DFT results

When an atomically thin sheet of ordered Sb<sub>2</sub>S<sub>1.5</sub>Se<sub>0.5</sub>Te is calculated with GGA-PBEsol, the computed largest gap near E<sub>F</sub> is 0.616 eV and the computed E<sub>LUMO</sub> − E<sub>HOMO</sub> is 0.616 eV.
In experiments on bulk GaN (cubic, F-43m), the band gap is 3.23 eV (300 K). We ran GGA-PBE on the (110) surface plane of zinc-blende GaN (F-43m) (9.6 Å thin film) and found that its computed E<sub>g</sub> (direct) is 1.542 eV.
When LaPtNiSi<sub>2</sub> (I4mm) is calculated with PET-OMat-S (machine-learned potential), the average volume per atom is 17.6 A^3/atom.
When Cd on the Cu site (Cd<sub>Cu</sub>) in 3R-CuInO<sub>2</sub> (sublattice concentration 1/7) is calculated with PET-MAD-S 1.6 (machine-learned potential), the substitution energy E<sub>sub</sub> is 0.06 eV.
When Cd3ZnTe4 (P-43m) is calculated with GGA-PBEsol, the average volume per atom is 32.5 A^3/atom.
When ordered In<sub>0.25</sub>Ga<sub>0.75</sub>Sb (Pmm2) is calculated with MACE-MPA-0 (machine-learned potential), the E<sub>form</sub> is -0.15 eV/atom.
We ran AM05 on ordered Al<sub>0.5</sub>In<sub>0.25</sub>Ga<sub>0.25</sub>Te (I222) and found that its average volume per atom is 28.4 A^3/atom.
We ran GGA-PBE on ordered In<sub>0.5</sub>Ga<sub>0.5</sub>Sb (P3m1) and found that its Voigt–Reuss–Hill shear modulus is 21.80 GPa, its E<sub>VRH</sub> is 55.23 GPa, its elastic tensor component C<sub>11</sub> is 69.70 GPa, its elastic tensor component C<sub>12</sub> is 27.09 GPa, its elastic tensor component C<sub>13</sub> is 18.97 GPa and its elastic tensor component C<sub>33</sub> is 86.15 GPa.
We ran HSE06@PBE on the (11-20) surface plane of ilmenite-type ZnGeO<sub>3</sub> (R-3) (5.0 Å thin film) and found that its computed band gap is 3.76 eV.
We ran LDA on Ti<sub>6</sub>BSn<sub>2</sub> (P-62m) and found that its average DOS within approximately ±0.4 eV of the Fermi level is 0.836 states/eV per atom.
When a neutral Li interstitial defect (Li<sub>i</sub>) in rock-salt NaH (32-site supercell) is calculated with GGA-PBE, the computed largest gap near E<sub>F</sub> is 3.707 eV and the computed E<sub>LUMO</sub> − E<sub>HOMO</sub> is 0.000 eV.
When TiGe3O8 (Immm) is calculated with LDA, the computed band gap is 1.47 eV.
When the (110) surface plane of B2 NiAl (18.2 Å thin film) is calculated with GGA-PBE (remark: doubtful: it includes the strain energy of another functional's geometry), the surface energy γ is 1.56 J m⁻².
When InGaNSb (P3m1) is calculated with vdW-DF-C09 (remark: doubtful), the mean Fermi velocity ⟨v<sub>F</sub>⟩ is 3.914 10⁵ m/s.
We ran GGA-PBE on a neutral native Zn interstitial (Zn<sub>i</sub>) in ordered Cd<sub>0.5</sub>Zn<sub>0.5</sub>O (Cm) (+3% biaxial epitaxial strain on (10-10) (ordered-phase indexing), 36-atom simulation cell) and found that its largest atomic shift in the host crystal is 0.562 Å.
We ran r²SCAN on Cd on the Ga site (Cd<sub>Ga</sub>) (next to 1 Ga and 3 Te) in a sheet of ordered GaTe<sub>0.5</sub>Se<sub>0.5</sub> (12.5% Cd-doped) and found that its thickness between the outermost atoms is 5.174 Å, its average nearest-neighbor distance at the 4-coordinate dopant site is 2.743 Å and its change in the in-plane area per atom is -2.277 %.
We ran HSEsol on the (100) surface plane of TiSiO<sub>4</sub> (Cmmm) (12.6 Å thin film) and found that its electron affinity (EA) is 5.98 eV.
When ordered InP<sub>0.5</sub>Sb<sub>0.5</sub> (R-3m) is calculated with GGA-PBE, the elastic tensor component C<sub>13</sub> is 40.61 GPa, the elastic tensor component C<sub>33</sub> is 85.24 GPa, the elastic tensor component C<sub>44</sub> is 29.44 GPa, the VRH Poisson's ratio is 0.337, the longitudinal acoustic velocity (polycrystalline average) is 3.638 km s⁻¹ and the aggregate shear-wave velocity V<sub>S</sub> is 1.804 km s⁻¹.
We ran GGA-PBEsol on In<sub>3</sub>Al<sub>2</sub>BP<sub>3</sub>Sb<sub>3</sub> (P31m) and found that its directional harmonic mean hole mass ⟨1/m<sub>h</sub>*⟩⁻¹ is 0.157 mₑ and its energy of mixing ΔE<sub>mix</sub> (reference states: InAlPSb and InBPSb, both in space group P3m1) is -14.97 meV/atom.
When ordered Sc<sub>0.5</sub>In<sub>0.5</sub>N (R-3m) is calculated with GGA-PBEsol, the lowest zone-center optical phonon frequency (negative if imaginary) is 135.6 cm^-1 and the mean electronic dielectric constant ε<sub>∞</sub> is 9.055.
We ran LDA on YSc<sub>2</sub>AlN<sub>4</sub> (R3m) (remark: doubtful: the gap is so narrow that the bands may be crossed or inverted) and found that its computed E<sub>g</sub> (direct) is 1.154 eV.
We ran r²SCAN on AlInB<sub>4</sub>N<sub>3</sub>P<sub>3</sub> (Cm) (remark: doubtful: it includes the strain energy of another functional's geometry) and found that its E<sub>form</sub> is -0.28 eV/atom.
When the (0001) surface plane of InCu<sub>3</sub>O<sub>2</sub> (R-3m) (9.7 Å thin film) is calculated with GGA-PBEsol, the workfunction is 4.71 eV.
When the (001) surface plane of LiH (Fm-3m) (22.1 Å thin film) is calculated with PBE0@PBE, the computed band gap is 3.89 eV.
We ran PBE+D3(BJ) on Ge2Se3S (Cm) (remark: doubtful) and found that its directional harmonic mean hole mass ⟨1/m<sub>h</sub>*⟩⁻¹ is 1.417 mₑ.
When Bi on the Ti site (Bi<sub>Ti</sub>) in ordered Ba<sub>0.5</sub>Sr<sub>0.5</sub>Ti<sub>0.5</sub>Zr<sub>0.5</sub>O<sub>3</sub> (F-43m) (sublattice concentration 1/4) is calculated with GGA-PBEsol (remark: doubtful), the substitution energy E<sub>sub</sub> is 7.70 eV.
We ran GGA-PBEsol on the (110) surface plane of LaSb<sub>2</sub> (Cmce) (6.7 Å thin film) (remark: doubtful: it includes the strain energy of another functional's geometry) and found that its surface energy γ is 0.78 J m⁻².
When As substituting for P (6-fold site) in TiCrP (P-62m) (16.7% As) is calculated with r2SCAN+rVV10, the average DOS within approximately ±0.4 eV of the Fermi level is 0.605 states/eV per atom.
When In2AlP2Sb (Imm2) is calculated with GGA-PBEsol, the lattice parameter along the a axis is 4.192 Å, the lattice parameter b is 4.236 Å, the c is 17.88 Å, the density is 4.606 g/cm3, the mean nearest-neighbour (NN) spacing is 2.528 Å and the min. internuclear distance is 2.434 Å.
We ran PBE+D3(BJ) on the (11-20) surface plane of ordered Cd<sub>0.5</sub>Zn<sub>0.5</sub>S (P3m1) (7.9 Å thin film) and found that its computed band gap is 2.23 eV.
We ran PBE+D3(BJ) on Ta on the W site (Ta<sub>W</sub>) in ordered W<sub>0.5</sub>Mo<sub>0.5</sub>Se<sub>1.5</sub>Te<sub>0.5</sub> (P3m1) (sublattice concentration 1/4) (remark: doubtful: the moment doesn't fit the electron count, so bands are partly filled on this k-mesh) and found that its total magnetic moment per cell is 0.545 μB and its largest local spin magnetic moment μ<sub>spin</sub> is 0.076 μB.
When ordered GaTe<sub>0.25</sub>Se<sub>0.75</sub> (Cm) is calculated with GLLB-SC, the average electron effective mass is 0.16 mₑ.